rev-vdW-DF2 run on S_Si defect 0.6 Å beneath the Ni-terminated (100) surface of δ-Ni2Si, cell edges b₀ < a₀ < c₀, S sits off the site in the optimized structure (remark: this method missed its lab check on pure metals) finished: segregation energy (from the like site 3.5 Å deep, negative if this site is favored) = -2.06 eV
RPBE on r2SCAN geometries run on Ru (P63/mmc), Ti solute atom at an Ru lattice site, coherent TB on (10-11), (remark: not checked against measurements; the reference site may not be converged) finished: segregation energy (on the tighter site in the fault plane, negative if bound) = -0.006 eV, segregation energy (on the lowest site near the fault, negative if bound) = -0.245 eV
HSE06 on r2SCAN geometries run on SiC (F-43m), As_Si at the (110) APB, after in-plane rigid-body translation from the ideal configuration, in the +1 charge state (remark: not checked against measurements) finished: segregation energy (on the site nearest the fault plane, negative if bound) = -0.937 eV
r2SCAN run on Ta (Im-3m), Ta vacancy at the (112) coherent twin boundary, laterally displaced from the ideal structure (remark: not checked against measurements; the reference site may not be converged; may be too low, as whole planes slid) finished: segregation energy (on the site nearest the fault plane, negative if bound) = 0.004 eV, segregation energy (on the lowest site near the fault, negative if bound) = -0.383 eV
RPBE on rescaled r2SCAN geometries (VASP) run on Au (Fm-3m), Au vacancy at the intrinsic stacking fault on (111) (remark: not checked against measurements) finished: segregation energy (on the site nearest the fault plane, negative if bound) = 0.044 eV, segregation energy (on the lowest site near the fault, negative if bound) = 0.003 eV
r2SCAN run on NiAl (Pm-3m), Ti_Ni at the (110) APB, R = 1/2[1-11], after in-plane sliding away from the ideal structure (remark: not checked against measurements) finished: segregation energy (on the site nearest the fault plane, negative if bound) = -0.580 eV
PBEsol on rescaled r2SCAN geometries (VASP) run on Ge (Fd-3m), indium at a substitutional germanium site at the extrinsic stacking fault on the (111) plane, defect charge 0, associated charge carrier included, high-doping limit (remark: not checked against measurements) finished: segregation energy (on the site nearest the fault plane, negative if bound) = -0.025 eV, segregation energy (on the lowest site near the fault, negative if bound) = -0.045 eV
RPBE on r2SCAN geometries run on Mo (Im-3m), P substituting for Mo at the unstable stacking fault for 1/2[11-1] slip on (112) (remark: not checked against measurements) finished: segregation energy (on the site nearest the fault plane, negative if bound) = -1.217 eV
RPBE on r2SCAN geometries run on W (Im-3m), S on W's site at the top of the slip by 1/2[11-1] on (112) (remark: not checked against measurements; a lower structure may be missing) finished: segregation energy (on the site nearest the fault plane, negative if bound) = -1.678 eV
PBEsol on r2SCAN geometries run on CdSe (P63mc), interstitial hydrogen atom at an I₂-type stacking fault on (0001), defect charge of +1 (remark: not checked against measurements) finished: segregation energy (on the lowest site in the fault, negative if bound, from the side of the polar fault on which the guest's energy is lower) = 0.011 eV, segregation energy (on the lowest site near the fault, negative if bound, from the side of the polar fault on which the guest's energy is lower) = -0.007 eV
PBEsol on rescaled r2SCAN geometries (VASP) run on Al (Fm-3m), Sb on Al's site at the intrinsic stacking fault on (111) (remark: not checked against measurements) finished: segregation energy (on the site nearest the fault plane, negative if bound) = -0.120 eV
r2SCAN run on InP (F-43m), interstitial copper at a (110) antiphase domain boundary, after in-plane rigid-body translation from the ideal configuration, in the +1 charge state (remark: not checked against measurements; the reference site may not be converged) finished: segregation energy (on the lowest site in the fault, negative if bound) = 0.003 eV, segregation energy (on the lowest site near the fault, negative if bound) = -0.004 eV
r2SCAN run on Cu (Fm-3m), Os substituting for Cu at the unstable stacking fault for 1/2[1-10] slip on (110) (remark: not checked against measurements) finished: segregation energy (on the site nearest the fault plane, negative if bound) = 0.295 eV, segregation energy (on the lowest site near the fault, negative if bound) = 0.018 eV
PBEsol on r2SCAN geometries run on InN (P63mc), In-site Mg at an IDB* on the (10-10) plane, defect charge of -1 (remark: not checked against measurements) finished: segregation energy (on the site nearest the fault plane, negative if bound) = -0.052 eV
r2SCAN run on TaSi2 (P6222), O replacing Si at a stacking fault with (0001) fault plane, one half-crystal displaced by 1/6[2-1-10] relative to the other (remark: not checked against measurements; a lower structure may be missing) finished: segregation energy (on the site nearest the fault plane, negative if bound) = 0.066 eV, segregation energy (on the lowest site near the fault, negative if bound) = -0.268 eV, change in the fault energy per 1% of sites (estimated for a dilute random solution) = -3.1 mJ/m²
r2SCAN+rVV10 on rescaled rev-vdW-DF2 geometries run on As_Si in IrSi(011) (Si-terminated, top-plane site), cell edges b₀ < a₀ < c₀ (remark: the same calculation in rev-vdW-DF2 missed its lab check on pure metals; reference state: a whole plane shifted sideways, so it may depend on the slab's size) finished: segregation energy (from the like site 4.5 Å deep, negative if this site is favored) = -0.94 eV